{"formula": "MoSTe", "sg": "P6̄m2", "case": "Bi_Te, substitution level 1/8", "xc": "LDA", "theoretical occupied-unoccupied gap [eV]": 0.000}
{"formula": "AlAs₈Ga₆Ti", "sg": "P1", "case": "widely separated impurity pair", "xc": "LDA", "theoretical occupied-unoccupied gap [eV]": 0.000}
{"formula": "Ga3PAs2", "sg": "P3m1", "case": "neutral P-on-Ga antisite (site 2 of 6), 36-atom cell", "xc": "MS1", "theoretical occupied-unoccupied gap [eV]": 0.055}
{"formula": "In4Te2SeS", "sg": "R3m", "case": "Cl substituting for Te (site 2 of 2), 1 in 8", "xc": "HSE06+D3(BJ)", "theoretical occupied-unoccupied gap [eV]": 0.000}
{"formula": "HfMgO₆V₂", "sg": "R3", "case": "Sb_Hf, substitution level 1/4", "xc": "PBE0-1/3", "theoretical occupied-unoccupied gap [eV]": 2.714, "total spin moment per cell [Bohr magnetons]": 17, "highest spin magnetic moment among all atomic sites [Bohr magnetons]": 2.277}
{"formula": "La3SbO3", "sg": "P-1", "case": "Si substituting for Sb, 1 in 4", "xc": "HSE12s", "theoretical occupied-unoccupied gap [eV]": 0.000}
{"formula": "Cd₄Mg₂S₅Se", "sg": "Cm", "case": "Mgᵢ[0], simulation box of 36 atoms", "xc": "DD-r²SCANH", "theoretical occupied-unoccupied gap [eV]": 0.964, "highest spin magnetic moment among all atomic sites [Bohr magnetons]": 0.000}
{"formula": "O₄ScY", "sg": "Cm", "case": "Ca_Y, substitution level 1/4", "xc": "DD-r²SCANH", "theoretical occupied-unoccupied gap [eV]": 0.000, "total spin moment per cell [Bohr magnetons]": 1, "highest spin magnetic moment among all atomic sites [Bohr magnetons]": 0.152}